Calculated properties

Q: What does LAK on r²SCAN geometries give for an O atom (bonded to 1 In and 3 Zn; 2.70 Å from the defect) at an O vacancy (charge 0; the missing O was bonded to 1 In and 3 Zn; nearest metals In at 2.1 Å, Zn at 2.2 Å, Zn at 2.5 Å, Zn at 2.7 Å and Zn at 3.1 Å) in In-Zn-O in the amorphous phase (In:Zn at. ratio 1:5) (remark: such values missed their lab check; a learned potential made the glass; it may ionize in a larger cell)?
A: The ¹⁷O quadrupole coupling C_Q (eQV_zz/h) is -1.77 MHz.

Q: What does r²SCAN ΔSCF on r²SCAN+rVV10 geometries give for a C atom (in C6H5S; bonded to H and 2 C; one of 5 alike) of reacted PhSH (split into C6H5S (on Zr) and H (on O)) on hydroxyl-covered monoclinic ZrO2(-111) with a bridging OH density of 4.5 × 10¹⁴ cm⁻² (coverage = 0.75/nm2) (remark: not checked against measurements; other products may be lower)?
A: The core-level C 1s binding-energy shift (relative to C bonded to H and 2 C in gaseous PhSH, a mean over 5 such atoms) is -1.39 eV, the initial-state part of the C 1s shift (relative to C bonded to H and 2 C in gaseous PhSH, a mean over 5 such atoms) is -0.14 eV and the final-state (screening) part of the C 1s shift (relative to C bonded to H and 2 C in gaseous PhSH, a mean over 5 such atoms) is -1.25 eV.

Task: estimate the HSE06 on r²SCAN+rVV10 geometries result for zinc and silicon co-doped Al0.67Sc0.33N, hexagonal BN-like polymorph with planarity enforced, 4.17% and 4.17% of cation sites respectively (zero stress, one Al28Sc16Si2Zn2N48 special quasirandom structure (SQS)) (remark: this method missed its lab check).
Answer: theoretical band gap (counting any defect levels) 2.9 eV

Task: estimate the rev-vdW-DF2//r²SCAN+rVV10 result for the reaction Si-H* + Mn(EtCp)2 → Si-Mn(EtCp)* + EtCpH (ligand exchange on a hydrogen-ended surface) on Si(100)-(2×1)-H with singly H-terminated dimer atoms (surface cell area 1.18 nm²) (remark: not checked against measurements; the path was followed in a higher electronic state).
Answer: desorption energy of the gas-phase product 1.31 eV

Task: estimate the r²SCAN with a full core hole result for an O atom (neighbours Ga at 1.89 Å (which has 5 O), Ga at 1.98 Å (5 O), In at 2.12 Å (5 O)) in In-Ga-O in the amorphous phase (In:Ga at. ratio 2:1) (defect-free quenched configuration #6, spectral broadening 1 eV, measured ZnO peak used as the energy calibration standard) (remark: not checked against measurements; a learned potential made the glass).
Answer: O K-edge XAS peak cross-section (1st of 2 peaks) 1.31 Mb and σ_peak (O K-edge, 2nd of 2 peaks) 0.98 Mb

Q: What does rev-vdW-DF2//r²SCAN+rVV10 give for the etch step (*Ge)2Ge(OH)2 + H2O(g) + H2O(g) → (*Ge)Ge(OH)3 + *GeH + H2O(g) (H2O breaking the Ge-Ge back bond, with a second H2O as the proton's relay; once the site has reacted with 1 H2O) on Ge(111) with a single hydrogen atom chemisorbed on each first-layer germanium atom (1.25 nm² supercell) (remark: r2SCAN+rVV10 missed its lab check on barriers)?
A: The intrinsic activation barrier (referenced to the adsorbed reactants) is 1.82 eV, the transition state energy E_TS referenced to the free reactants is 0.86 eV and the ΔE‡_rev (adsorbed products → TS) is 0.88 eV.

Q: What does r²SCAN on HSE06 geometries give for Ni substituting for Si in Si2N2O (Cmc2_1, no. 36) (charge 0, spin 2, about C1 symmetry, nucleus: Si with 1 O at 1.61 Å and 3 N at 1.71 to 1.76 Å, 3.1 Å from the atom with the most spin)?
A: The site spin magnetisation (Voronoi-cell integration) is 0.004 electrons.

Task: estimate the r²SCAN+rVV10 result for a single O adatom on Pt(100).
Answer: minimum adatom–Pt distance in the ground-state adsorption geometry 1.92 Å, vertical distance above the outermost atom of the clean surface, at the minimum-energy site 1.35 Å, Bader charge at the most stable site -0.69 e and abs(μ_spin) on the adatom (Hirshfeld, lowest site) 0.23 μB